- PbZrO3 in R3c: r2SCAN bulk modulus B 82 GPa; vs lab value: PbZrO3 (orthorhombic (I), Pbam): bulk modulus = 154 GPa (Birch-Murnaghan fit with K' fixed at 4, high-pressure X-ray diffraction)
- orthorhombic GdAlC in Cmcm: r2SCAN bulk modulus B 101 GPa
- rhombohedral Ti₂Ta₃Al₂C₃ in R3̄m: r2SCAN bulk modulus B 193 GPa
- orthorhombic NbO₂I in Pnma: r2SCAN+rVV10 bulk modulus B 46 GPa